## O vacancy with added 2 H near the interface of orthorhombic Hf0.5Zr0.5O2(100) on amorphous SiO2, located 0.7 Å inside the orthorhombic Hf<sub>0.5</sub>Zr<sub>0.5</sub>O<sub>2</sub> layer from interface 1
DFT (r2SCAN) results
remark: one site in one model; the passivant doesn't stay bonded at the defect; its depth differs with its charge; not checked against measurements
binding energy (positive if bound) relative to 2 free H atoms (Fermi level at the VBM of orthorhombic Hf0.5Zr0.5O2): 9.02 eV

## Si at the Σ3(111)[1-10] symmetric tilt CTB of fcc Cu, sitting substitutionally on Cu positions, solute excess counted as 1.51 solute atoms per nm²
PBEsol + Landauer transport results
remark: the same calculation in r2SCAN missed its lab check on pure metals' clean boundaries; the solute hardly binds there; the solute's site lies off the boundary plane; may not be converged
ΔRA relative to the clean boundary: 0.0497 fΩ m²
area-specific resistance: 0.0764 fΩ m²
mean probability of electron backscattering at the interface: 7.85 %
G/A (Landauer): 1.027 ×10¹⁵ S/m²

## gaseous Ta(SH)4⁻, singlet, anion of: tetrakis(sulfanyl)tantalum
r²SCAN-D4//ωB97X-D3(BJ) results
remark: a ground state's spin is unsure
singlet–triplet electronic energy gap (E<sub>T</sub> − E<sub>S</sub>): 0.03 eV

## amorphous InGaZnO4 of low density (5.53 g/cm³), Ga atom (bonded to 4 O; 3.92 Å from the defect) at interstitial H (charge +1; as a hydroxyl; nearest metals Ga at 2.4 Å, Ga at 2.5 Å, In at 2.7 Å, Ga at 2.8 Å and In at 3.5 Å)
DFT (r2SCAN) results
remark: such values missed their lab check; a learned potential made the glass
⁷¹Ga quadrupole coupling C_Q (eQV_zz/h): -21.3 MHz
electric field gradient asymmetry parameter: 0.18

## ionizing electron–AlH<sub>3</sub>(PH<sub>3</sub>) collision producing AlH<sub>3</sub> + PH<sub>3</sub>⁺ + 2e in the gas phase
B2GP-PLYP-D3(BJ)//ωB97X-D3(BJ) results
remark: not checked against measurements
E<sub>th</sub> (thermochemical, 0 K): 10.27 eV

## CoSi2 (Fm-3m), fluorite-type structure, in tension along [111], other stresses relaxed
RPBE results
remark: past the first instability in r2SCAN
σ<sub>true</sub> (tension, ε = 25%): 29.0 GPa
σ<sub>true</sub> (tension, ε = 27.5%): 30.3 GPa
σ<sub>true</sub> (tension, ε = 30%): 31.0 GPa
σ<sub>true</sub> (tension, ε = 32.5%): 30.9 GPa
σ<sub>true</sub> (tension, ε = 35%): 30.3 GPa

## amorphous indium gallium zinc oxide with an atomic ratio of In:Ga:Zn = 1:2:1, O atom (neighbours Ga at 1.86 Å (which has 5 O), Zn at 1.91 Å (4 O), In at 2.06 Å (5 O); 2.53 Å from the defect) at an O vacancy (charge +2; the missing O was bonded to 1 In and 2 Ga; nearest metals In at 1.8 Å, Ga at 1.9 Å, Ga at 2.2 Å, Ga at 3.5 Å and Zn at 3.7 Å)
r²SCAN ΔSCF results
remark: not checked against measurements; a learned potential made the glass; includes a lasting rearrangement of the glass; without the cell's charged background, about 0.2 eV higher per unit of positive charge
core-electron binding energy shift ΔCEBE of O 1s from the O mean in the defect-free film: -0.48 eV

## RuO(PhEt) adsorbed on Ru(0001), PhEt: ethylbenzene
rev-vdW-DF2 results
remark: this method missed its lab check
formation energy taking Ru(s), CH<sub>4</sub>(g), H<sub>2</sub>O(g) and H<sub>2</sub>(g) as the reference states: 6.54 eV

## clean (110) surface of InP, reaction Si2H6(g) → SiH3* + SiH3* (dissociative adsorption; SiH3 goes to the In atom and SiH3 to the P atom) at two top atoms that surface each other across a trough (bare In and bare P), A<sub>cell</sub> = 1.47 nm²
HSE06-D3(BJ)//r²SCAN+rVV10 results
remark: not checked against measurements
pre-reaction adsorption energy (negative = energetically favorable): -0.81 eV
energy of reaction from isolated reactants to product: -0.86 eV

## β-Si<sub>3</sub>N<sub>4</sub>(0001) (NH<sub>2</sub>: 6.0 nm⁻², NH: 6.0 nm⁻²), band of the O-C stretch of CH3 bonded to O (one mode per cell) at the reacting site after the step N-H* + Hf(MeCp)2Me(OMe) → N-Hf(MeCp)2(OMe)* + CH4, 1.5 nm² per periodic cell
DFT-PBEsol results
remark: the product may have lower forms
average length of the stretching bonds: 1.392 angstrom

## N on O's site in amorphous In-Ga-Zn oxide (In:Ga:Zn = 2:1:3), at an O site originally bonded to Ga at 1.86 Å, Zn at 1.99 Å, Zn at 2.07 Å, In at 2.24 Å
HSE06 (relaxed in HSE06) results
remark: a learned potential made the glass; not checked against measurements, and a related check on crystals missed; one site in one model
reaction energy E<sub>r</sub> for occupying the vacant O site from ½N<sub>2</sub> (charge state going from 0 to -1, electron chemical potential at the CBM, negative if downhill): 0.19 eV

## interstitial O<sub>2</sub> in amorphous In-Ga-O (In:Ga = 3:1), E<sub>F</sub> at CBM, vs. O<sub>2</sub>(g), site bordering a void, molecular O<sub>2</sub> with S = 1 for q = 0, one O without metal bonds, the other with O–In bond length 2.49 Å
DFT (r2SCAN) results
remark: a learned potential made the glass; not checked against measurements, and a related check on crystals missed; without dispersion; one site in one model; in a larger cell the conduction band may take its electrons
ΔE<sub>f</sub> (charge -1): 0.65 eV